{"compound": "non-crystalline Si3N4 with 4.3 surface NH2 and 4.3 surface NH per square nanometer", "system": "reaction [CH3O3S]* + Ru(tmm)(CO)3 → [CH3O3S]Ru(tmm)(CO)2* + CO (Ru(tmm)(CO)3 = tricarbonyl(trimethylenemethane)ruthenium) at a full inhibitor layer of methanesulfonic acid (bound by MeSO3H + NH2* → CH3SO3* + NH3; 3.4 per nm²), 1.16 nm² supercell, gas pressure 10 Pa", "method": "transition-state theory on HSE06-D3(BJ)//r²SCAN+rVV10", "remark": "not checked against measurements; an unconfirmed saddle; its edge-sharing tetrahedra may be unusually reactive; one patch of a glass that a learned potential made; the slab has a lower form; with estimated vibrations", "activation energy of the reaction from the adsorbed state, from the local Arrhenius slope at 250 °C [eV]": 1.94, "base-10 logarithm of the unimolecular rate constant from the adsorbed state in s⁻¹ at 250 °C": -5.2, "common logarithm of the rate coefficient for the reverse process (per second) at 250 °C": 9.1, "log10 of the reaction probability at 250 °C": -17.3}
{"compound": "clean Cu(111)", "system": "reaction HfCp(NMe2)3 → C11H22HfN3* + H* (by C-H scission; HfCp(NMe2)3 = (cyclopentadienyl)tris(dimethylamido)hafnium) at a full inhibitor layer of benzenethiol (bound by PhSH → C6H5S* + ½ H2; 5.4 per nm²), less one molecule per cell,, 1.48 nm² supercell, gas pressure 10 Pa", "method": "transition-state theory on optB88-vdW//r²SCAN+rVV10", "remark": "not checked against measurements; a higher saddle may lie on the way; a surface atom is drawn up, over an unknown barrier; an unconfirmed saddle; with estimated vibrations", "activation energy of the reaction from the adsorbed state, from the local Arrhenius slope at 250 °C [eV]": 2.60, "base-10 logarithm of the unimolecular rate constant from the adsorbed state in s⁻¹ at 250 °C": -12.4, "log10 of the reaction probability at 250 °C": -24.2}
{"compound": "a-SiO2 with a surface OH coverage of 4.1 per nm²", "system": "reaction O-H* + MoO2Cl2 → O-MoO2Cl* + HCl at a full inhibitor layer of (diethylamino)trimethylsilane (bound by SiMe3(NEt2) + H* → SiC3H9* + C4H11N; 2.8 per nm²), less one molecule per cell,, 1.45 nm² supercell, gas pressure 10 Pa", "method": "transition-state theory on ωB97M-V//r²SCAN+rVV10", "remark": "not checked against measurements; one patch of a glass that a learned potential made; the slab has a lower form; with estimated vibrations", "activation energy of the reaction from the adsorbed state, from the local Arrhenius slope at 400 °C [eV]": 0.93, "base-10 logarithm of the unimolecular rate constant from the adsorbed state in s⁻¹ at 400 °C": 6.3, "common logarithm of the rate coefficient for the reverse process (per second) at 400 °C": 8.2, "E_a for desorption of the gaseous product (Arrhenius, 400 °C) [eV]": 0.37, "log10 of the first-order rate constant for desorption of the gaseous product in s⁻¹ at 400 °C": 12.4, "log10 of the reaction probability at 400 °C": -6.5}
{"compound": "bare W(110)", "system": "reaction MoCl5 → MoCl4* + Cl* at a full inhibitor layer of tris(dimethylamino)(methyl)silane (bound by SiMe(NMe2)3 → SiC5H15N2* + C2H6N*; 1.3 per nm²), 1.48 nm² cell, gas at 10 Pa", "method": "transition-state theory on r²SCAN+rVV10", "remark": "not checked against measurements; the inhibitors move aside, over an unknown barrier; with estimated vibrations", "activation energy of the reaction from the adsorbed state, from the local Arrhenius slope at 400 °C [eV]": 0.37, "log10 of the prefactor of the reaction from the adsorbed state in s⁻¹ at 400 °C": 13.2, "base-10 logarithm of the unimolecular rate constant from the adsorbed state in s⁻¹ at 400 °C": 10.4, "common logarithm of the rate coefficient for the reverse process (per second) at 400 °C": 11.9, "log10 of forward reaction events per site per second at 400 °C, disregarding the reverse reaction": 4.1}
{"compound": "clean Ru(0001)", "system": "reaction Hf(NMe2)4 → C8H23HfN4* + H* (by C-H scission; Hf(NMe2)4 = tetrakis(dimethylamido)hafnium) at a full inhibitor layer of isopropanol (bound by iPrOH → C3H7O* + ½ H2; 3.8 per nm²), less one molecule per cell,, 1.57 nm² supercell, gas pressure 10 Pa", "method": "transition-state theory on rev-vdW-DF2//r²SCAN+rVV10", "remark": "not checked against measurements; the inhibitors move aside, over an unknown barrier; with estimated vibrations", "activation energy of the reaction from the adsorbed state, from the local Arrhenius slope at 250 °C [eV]": 0.11, "base-10 logarithm of the unimolecular rate constant from the adsorbed state in s⁻¹ at 250 °C": 12.0, "log10 of the reaction probability at 250 °C": -7.8}
{"compound": "a-HfO2 with a surface OH coverage of 6.7 per nm²", "system": "reaction O-H* + HfCpCl3 → O-Hf(C5H5)Cl2* + HCl (HfCpCl3 = trichloro(cyclopentadienyl)hafnium) at a full inhibitor layer of (dimethylamino)trimethylsilane (bound by SiMe3(NMe2) + H* → SiC3H9* + C2H7N; 2.5 per nm²), less one molecule per cell,, 1.19 nm² supercell, gas pressure 10 Pa", "method": "transition-state theory on r²SCAN+rVV10", "remark": "not checked against measurements; one patch of a glass that a learned potential made; with estimated vibrations", "activation energy of the reaction from the adsorbed state, from the local Arrhenius slope at 250 °C [eV]": 1.24, "log10 of the prefactor of the reaction from the adsorbed state in s⁻¹ at 250 °C": 14.1, "base-10 logarithm of the unimolecular rate constant from the adsorbed state in s⁻¹ at 250 °C": 2.2, "common logarithm of the rate coefficient for the reverse process (per second) at 250 °C": 10.7, "log10 of the reaction probability at 250 °C": -5.1}
{"compound": "bare TiC(100) surface", "system": "reaction SiMe3(NMe2) → SiMe3* + NMe2* (SiMe3(NMe2) = (dimethylamino)trimethylsilane), 1.21 nm² supercell, gas pressure 10 Pa", "method": "transition-state theory on r²SCAN+rVV10", "remark": "this method missed its lab check on sticking probabilities", "activation energy of the reaction from the adsorbed state, from the local Arrhenius slope at 250 °C [eV]": 1.42, "log10 of the prefactor of the reaction from the adsorbed state in s⁻¹ at 250 °C": 10.8, "base-10 logarithm of the unimolecular rate constant from the adsorbed state in s⁻¹ at 250 °C": -2.9, "common logarithm of the rate coefficient for the reverse process (per second) at 250 °C": -2.0, "log10 of forward reaction events per site per second at 250 °C, disregarding the reverse reaction": -8.1}
{"compound": "AlN(0001), with NH2 on three in four of the top Al atoms and NH3 on the rest", "system": "reaction Mo(cht)(CO)3 → Mo(cht)(CO)2* + CO (Mo(cht)(CO)3 = tricarbonyl(cycloheptatriene)molybdenum), 1.00 nm² cell, gas at 10 Pa", "method": "transition-state theory on HSE06-D3(BJ)//r²SCAN+rVV10", "remark": "r2SCAN+rVV10 missed its lab check on sticking probabilities; the polar slab has an unscreened field", "activation energy of the reaction from the adsorbed state, from the local Arrhenius slope at 250 °C [eV]": 1.73, "base-10 logarithm of the unimolecular rate constant from the adsorbed state in s⁻¹ at 250 °C": -3.9, "common logarithm of the rate coefficient for the reverse process (per second) at 250 °C": 6.1, "log10 of the reaction probability at 250 °C": -15.6}